Calculations on tetragonal (P42/nmc) ZrO2 (stress-free) with r2SCAN+rVV10 yield a mass density ρ of 6.094 g/cm³ and an effective infrared-active mode frequency of 210 cm-1.
With r2SCAN+rVV10, we obtain for calcium- and silicon-codoped wurtzite GaN, with 4.17% and 4.17% of cation sites occupied, respectively (stress-free, one quasi-random Ga44Ca2Si2N48 cell) a mass density ρ of 5.871 g/cm³, an effective polar phonon frequency perpendicular to c of 551 cm-1 and an effective polar phonon frequency parallel to c of 529 cm-1.
Calculations on randomly distributed Al vacancies in PdAl [P2_13, no. 198] (6.2 per 100 lattice sites, or 12% of the Al sites) with PBEsol yield a ρ_calc of 7.78 g/cm³ and a (V − V_perfect)/V_perfect at equal number of lattice sites (uncertainty ≥ 0.5 pp) of -2.5 %.
With r2SCAN+rVV10, we obtain for Hf0.25Zr0.75O2:Sc (Pca2₁, 6.25% cation-site substitution, 1.56% of O sites vacant for charge balance) (stress-free, one quasi-random Zr23Hf7Sc2O63 cell) a mass density ρ of 6.843 g/cm³ and an effective infrared-active mode frequency of 306 cm-1.
With r2SCAN+rVV10, we obtain for polar o-ZrO2 co-doped on the cation sublattice with Mg (3.12%) and Nb (6.25%) (stress-free, one quasi-random Zr29Nb2MgO64 cell) a mass density ρ of 5.983 g/cm³ and an effective infrared-active mode frequency of 303 cm-1.
With r2SCAN+rVV10, we obtain for Hf0.5Zr0.5O2 with the monoclinic P21/c structure, Be acceptors on 6.25% of the cation sublattice, O-site vacancies (3.12%) providing charge compensation (stress-free, one quasi-random Hf15Zr15Be2O62 cell) a mass density ρ of 7.570 g/cm³ and an effective infrared-active mode frequency of 357 cm-1.
Calculations on Hf0.25Zr0.75O2:Y (Pca2₁, 12.5% cation-site substitution, 3.12% of O sites vacant for charge balance) (stress-free, one quasi-random Zr21Hf7Y4O62 cell) with r2SCAN+rVV10 (remark: a more distorted form of the stress-free polar phase is lower) yield a mass density ρ of 6.810 g/cm³ and an effective infrared-active mode frequency of 285 cm-1.
Calculations on ZrO2 with the monoclinic P21/c structure, Bi acceptors on 18.8% of the cation sublattice, O-site vacancies (4.69%) providing charge compensation (stress-free, one quasi-random Zr26Bi6O61 cell) with r2SCAN+rVV10 yield a mass density ρ of 6.549 g/cm³ and an effective infrared-active mode frequency of 316 cm-1.
Calculations on tetragonal (P42/nmc) HfO2 with uncompensated vacancies on 1.56% of the O sites (stress-free, Hf32O63 cell) with r2SCAN+rVV10 yield a mass density ρ of 10.605 g/cm³ and an effective infrared-active mode frequency of 150 cm-1.
Calculations on ZrO2:Y (Pca2₁, 6.25% cation-site substitution, 1.56% of O sites vacant for charge balance) ((111) film at -1% biaxial strain, one quasi-random Zr30Y2O63 cell) with r2SCAN+rVV10 yield a mass density ρ of 6.004 g/cm³ and an effective infrared-active mode frequency of 305 cm-1.
With r2SCAN+rVV10, we obtain for HfO2:Y (Pca2₁, 6.25% cation-site substitution, 1.56% of O sites vacant for charge balance) ((111) film at +3% biaxial strain, one quasi-random Hf30Y2O63 cell) a mass density ρ of 9.806 g/cm³ and an effective infrared-active mode frequency of 257 cm-1.
With rev-vdW-DF2, we obtain for solid In2(C5H9O2)2(Et)4 (C5H9O2 has SMILES [O-]CC1CCCO1) (molecular crystal, space group P21/c, 4 formula units per primitive cell, hypothetical packing copied from the Al analogue) a ρ_calc of 1.582 g/cm³ and a lattice repeat distance along the unique axis of 8.120 angstrom.
With r2SCAN+rVV10, we obtain for Al0.67Sc0.33N (wurtzite), Ga content 16.7% of cation sites ((0001) film at -2% biaxial strain, one quasi-random Al24Sc16Ga8N48 cell) a mass density ρ of 3.913 g/cm³, an effective polar phonon frequency perpendicular to c of 612 cm-1 and an effective polar phonon frequency parallel to c of 528 cm-1.
With r2SCAN+rVV10, we obtain for ZrO2:Pb (Pca2₁, 3.12% cation-site substitution, 1.56% of O sites vacant for charge balance) (stress-free, one quasi-random Zr31PbO63 cell) a mass density ρ of 6.156 g/cm³ and an effective infrared-active mode frequency of 301 cm-1.
Calculations on wurtzite ZnO with Li on 8.33% of the cation sites and Ga on 8.33% of the cation sites (stress-free, one quasi-random Zn40Li4Ga4O48 cell) with r2SCAN+rVV10 yield a mass density ρ of 5.521 g/cm³, an effective polar phonon frequency perpendicular to c of 397 cm-1 and an effective polar phonon frequency parallel to c of 367 cm-1.
With r2SCAN+rVV10, we obtain for zinc- and titanium-codoped wurtzite AlN, with 16.7% and 16.7% of cation sites occupied, respectively ((0001) film at +2% biaxial strain, one quasi-random Al32Zn8Ti8N48 cell) a mass density ρ of 3.792 g/cm³, an effective polar phonon frequency perpendicular to c of 584 cm-1 and an effective polar phonon frequency parallel to c of 502 cm-1.
With r2SCAN+rVV10, we obtain for Mg-doped tetragonal (P42/nmc) Hf0.5Zr0.5O2 with Mg on 6.25% of cation sites and compensating vacancies on 3.12% of O sites (stress-free, one quasi-random Hf15Zr15Mg2O62 cell) (remark: the tetragonal cell is distorted, and is tetragonal only on average) a mass density ρ of 7.985 g/cm³ and an effective infrared-active mode frequency of 219 cm-1.
Calculations on polar o-Hf0.5Zr0.5O2 co-doped on the cation sublattice with Sc (12.5%) and Nb (12.5%) (stress-free, one quasi-random Hf12Zr12Sc4Nb4O64 cell) with r2SCAN+rVV10 yield a mass density ρ of 7.556 g/cm³ and an effective infrared-active mode frequency of 306 cm-1.
Calculations on HfO2:Ca (Pca2₁, 3.12% cation-site substitution, 1.56% of O sites vacant for charge balance) ((111) film at +1% biaxial strain, one quasi-random Hf31CaO63 cell) with r2SCAN+rVV10 yield a mass density ρ of 10.144 g/cm³ and an effective infrared-active mode frequency of 298 cm-1.
Calculations on wurtzite Al0.67Sc0.33N with B on 16.7% of the cation sites (stress-free, one quasi-random Al24Sc16B8N48 cell) with r2SCAN+rVV10 yield a mass density ρ of 3.386 g/cm³, an effective polar phonon frequency perpendicular to c of 582 cm-1 and an effective polar phonon frequency parallel to c of 434 cm-1.
Calculations on non-crystalline Ru80P20 (without spin) with PBEsol on rescaled r2SCAN cells (remark: not checked against measurements; a learned potential made the glass) yield a material density of 10.80 g/cm³.
Calculations on antisite disorder in TiAl [P4/mmm] (long-range order parameter 0.90, where 1 is ordered and 0 random) with PBEsol yield a ρ_calc of 3.92 g/cm³ and a (V − V_perfect)/V_perfect at equal number of lattice sites (uncertainty ≥ 0.5 pp) of 0.3 %.
Calculations on randomly distributed substitutional H on N sites in zirconium(III) nitride [Fm-3m, no. 225] (12.0 per 100 lattice sites, or 24% of the N sites) with PBEsol yield a ρ_calc of 7.18 g/cm³ and a (V − V_perfect)/V_perfect at equal number of lattice sites (uncertainty ≥ 0.5 pp) of 0.0 %.
Calculations on ZrO2:La (Pca2₁, 6.25% cation-site substitution, 1.56% of O sites vacant for charge balance) ((001) film at -3% biaxial strain, one quasi-random Zr30La2O63 cell) with r2SCAN+rVV10 yield a mass density ρ of 6.277 g/cm³ and an effective infrared-active mode frequency of 310 cm-1.
Calculations on polar orthorhombic (Pca21) ZrO2 with S on 3.12% of the anion sites (stress-free, Zr32O62S2 cell) with r2SCAN+rVV10 yield a mass density ρ of 5.993 g/cm³ and an effective infrared-active mode frequency of 298 cm-1.
With rev-vdW-DF2, we obtain for solid Ta(NMe2)4Cl (molecular crystal, space group P21/c, 4 formula units per primitive cell) a ρ_calc of 1.859 g/cm³ and a lattice repeat distance along the unique axis of 11.597 angstrom.
With r2SCAN+rVV10, we obtain for tetragonal (P42/nmc) HfO2 with Nb on 3.12% of the cation sites and N on 1.56% of the anion sites (stress-free, one quasi-random Hf31NbO63N cell) a mass density ρ of 10.464 g/cm³ and an effective infrared-active mode frequency of 149 cm-1.
With PBEsol, we obtain for randomly distributed Ni vacancies in nickel monosilicide [Pnma, no. 62] (12.0 per 100 lattice sites, or 24% of the Ni sites) (remark: a cell changed shape, which a film might not allow) a ρ_calc of 5.43 g/cm³ and a (V − V_perfect)/V_perfect at equal number of lattice sites (uncertainty ≥ 0.5 pp) of -6.1 %.
With r2SCAN+rVV10, we obtain for wurtzite AlN with Zn on 2.08% of the cation sites and O on 2.08% of the anion sites (stress-free, one quasi-random Al47ZnN47O cell) a mass density ρ of 3.341 g/cm³, an effective polar phonon frequency perpendicular to c of 671 cm-1 and an effective polar phonon frequency parallel to c of 617 cm-1.
With r2SCAN+rVV10, we obtain for polar orthorhombic (Pca21) Hf0.5Zr0.5O2 with Ce on 6.25% of the cation sites ((001) film at 0% biaxial strain, one quasi-random Hf15Zr15Ce2O64 cell) a mass density ρ of 8.168 g/cm³ and an effective infrared-active mode frequency of 301 cm-1.
With rev-vdW-DF2, we obtain for solid Bi(C7H14NS2)3 (C7H14NS2 has SMILES CCCCN(CC)C(=S)[S-]) (molecular crystal, space group P-1, 2 formula units per primitive cell) a ρ_calc of 1.688 g/cm³.
With r2SCAN+rVV10, we obtain for zinc- and tantalum-codoped wurtzite AlN, with 33.3% and 16.7% of cation sites occupied, respectively (stress-free, one quasi-random Al24Zn16Ta8N48 cell) a mass density ρ of 5.788 g/cm³, an effective polar phonon frequency perpendicular to c of 557 cm-1 and an effective polar phonon frequency parallel to c of 305 cm-1.